Simulation summary

## tetragonal HfTe (No. 129), (001) biaxial strain, ε = +1.2%
rVV10 results
mean density of states in a window of roughly ±0.2 eV centred on E_F: 0.692 states/eV per atom
avg. Fermi velocity v_F: 3.001 10⁵ m/s
strain energy: 4.370 meV per atom
average in-plane stress (σ_xx + σ_yy)/2 (tensile > 0): 2.274 GPa